We ran DFT-r2SCAN on GaAlCl4 [P4/n] and found that its electronic dielectric permittivity εel (r2SCAN meta-GGA) is 3.04.
We ran DFT-r2SCAN on Li2Ge3ON4 [#8] and found that its electronic dielectric permittivity εel (r2SCAN meta-GGA) is 4.50.
When CsTe2O6 [#166] is calculated with DFT-r2SCAN, the electronic dielectric permittivity εel (r2SCAN meta-GGA) is 6.02.
When InTeCl [#14] is calculated with DFT-r2SCAN, the electronic dielectric permittivity εel (r2SCAN meta-GGA) is 5.93.
We ran DFT-r2SCAN on LiLuMgN2 [#156] and found that its electronic dielectric permittivity εel (r2SCAN meta-GGA) is 6.17.
We ran DFT-r2SCAN on LiSbO2 [#15] and found that its electronic dielectric permittivity εel (r2SCAN meta-GGA) is 4.80.
When RbLuO2 [R-3m] is calculated with DFT-r2SCAN, the electronic dielectric permittivity εel (r2SCAN meta-GGA) is 3.55.
We ran DFT-r2SCAN on NaBrF4 [#140] and found that its electronic dielectric permittivity εel (r2SCAN meta-GGA) is 2.49.
When KAlSiTe4 [I222] is calculated with DFT-r2SCAN, the electronic dielectric permittivity εel (r2SCAN meta-GGA) is 5.81.
We ran DFT-r2SCAN on AgScS2 [#164] and found that its electronic dielectric permittivity εel (r2SCAN meta-GGA) is 9.12.
When Lu2O2Se [#164] is calculated with DFT-r2SCAN, the electronic dielectric permittivity εel (r2SCAN meta-GGA) is 5.24.
We ran DFT-r2SCAN on Cs2SrO2 [Ibam] and found that its electronic dielectric permittivity εel (r2SCAN meta-GGA) is 3.39.
We ran DFT-r2SCAN on half-Heusler HfNiSn and found that its electronic dielectric permittivity εel (r2SCAN meta-GGA) is 18.32.
When Li2YIO6 [#148] is calculated with DFT-r2SCAN, the electronic dielectric permittivity εel (r2SCAN meta-GGA) is 3.40.
When Tl2CdSnSe4 [I-42m] is calculated with DFT-r2SCAN, the electronic dielectric permittivity εel (r2SCAN meta-GGA) is 8.49.
When CaMg5P4 [#164] is calculated with DFT-r2SCAN, the electronic dielectric permittivity εel (r2SCAN meta-GGA) is 7.42.
We ran DFT-r2SCAN on Li5BiO5 [#12] and found that its electronic dielectric permittivity εel (r2SCAN meta-GGA) is 3.56.
When KCl3 [Pa-3] is calculated with DFT-r2SCAN, the electronic dielectric permittivity εel (r2SCAN meta-GGA) is 2.96.
When Cs2PdS2 [#71] is calculated with DFT-r2SCAN, the electronic dielectric permittivity εel (r2SCAN meta-GGA) is 5.47.
We ran DFT-r2SCAN on HgAlS2 [Amm2] and found that its electronic dielectric permittivity εel (r2SCAN meta-GGA) is 6.12.
When AlSeCl [#11] is calculated with DFT-r2SCAN, the electronic dielectric permittivity εel (r2SCAN meta-GGA) is 3.63.
When ordered Sn0.5Ge0.5Cl2 [#38] is calculated with DFT-r2SCAN, the electronic dielectric permittivity εel (r2SCAN meta-GGA) is 4.94.
We ran DFT-r2SCAN on ordered Ba0.5Sr0.5As [#194] and found that its electronic dielectric permittivity εel (r2SCAN meta-GGA) is 8.60.
When BaMg2N2 [#164] is calculated with DFT-r2SCAN, the electronic dielectric permittivity εel (r2SCAN meta-GGA) is 6.25.